GFN1-xTB (tight binding) gives PtS (space group P42/m) (+1.5% biaxial strain in the (001) plane, other dimensions held) an E$_{strain}$ of 7.331 meV/atom and a mean biaxial stress (tension positive) of 4.239 GPa.